{"compound": "intermetallic Mo3W2Ru", "space_group": "P4/mmm", "method": "r2SCAN", "formation energy [eV/atom]": 0.12}
{"compound": "Ba2H3Br", "space_group": "P-3m1", "method": "SOGGA", "formation energy [eV/atom]": -1.05}
{"compound": "strontium trisulfide", "space_group": "Aea2", "method": "r2SCAN", "formation energy [eV/atom]": -1.22}
{"compound": "intermetallic ZrPd5Ga", "space_group": "P4/mmm", "method": "optB88-vdW", "formation energy [eV/atom]": -0.73}
{"compound": "palladium boride Pd2B", "space_group": "C2/m", "method": "revTPSS", "remark": "doubtful: it includes the strain energy of another functional's geometry", "formation energy [eV/atom]": -0.21}
{"compound": "ordered Zr0.25Ti0.75S2", "space_group": "R-3m", "method": "r2SCAN", "formation energy [eV/atom]": -1.57}
{"compound": "powellite (calcium molybdenum oxide)", "method": "MS-PBEl", "formation energy [eV/atom]": -2.50, "expt.": "formation enthalpy -1544.6 kJ/mol (298 K)"}
{"compound": "hafnium tungsten carbide HfW2C2", "space_group": "R-3m", "method": "RPA@r2SCAN", "formation energy [eV/atom]": -0.42}
{"compound": "lanthanum cobalt tin silicide LaCo2SnSi", "space_group": "I4mm", "method": "LDA", "remark": "doubtful: it includes the strain energy of another functional's geometry", "formation energy [eV/atom]": -0.58}
{"compound": "SiBiTe3", "space_group": "P-31m", "method": "rVV10", "formation energy [eV/atom]": -0.16}
{"compound": "Al3Se2S2", "space_group": "C2/m", "method": "LDA", "remark": "doubtful: it includes the strain energy of another functional's geometry", "formation energy [eV/atom]": -0.91}
{"compound": "BaRhCu2", "space_group": "R3m", "method": "HSE06", "remark": "doubtful: it includes the strain energy of another functional's geometry", "formation energy [eV/atom]": -0.14}